1. hcp cadmium metal, -4.5% equibiaxial strain in (10-10), other strain components zero: revPBE+D3(BJ) average DOS within approximately ±0.2 eV of the Fermi level 0.227 states/eV per atom
2. LiScS2 [No. 156], (0001) in-plane biaxial strain of +1%: PBE+D3(BJ) relative change in the (0001) interplanar spacing -1.043 %
3. SnSi7 [No. 215], (001) in-plane biaxial strain of -0.5%: PET-OMAD-S (machine-learned potential) V/N 21 Å³/atom
4. Fe2Co3Ni3 [R-3m]: WC magnetic moment 1.5 μ_B/atom
5. MgCdSn2O4 [No. 99]: PBE0@PBE computed band gap 1.8 eV
6. Co2Ni3Si10 [No. 12], +2% equibiaxial strain in (001), other strain components zero: PET-OMat-S (machine-learned potential) E_strained − E_unstrained 9.950 meV/atom, mean in-plane stress σ∥ (positive = tensile) 6.027 GPa
7. Cd3F2Br2Cl2 [No. 69], -1% uniaxial deformation along [001]: CHGNet 0.3.0 (machine-learned potential) V/N 30 Å³/atom
8. double perovskite Cs2AgInF6 [Fm-3m], +3% uniaxial strain along [001], other dimensions held: r²SCAN me* 0.45 m_0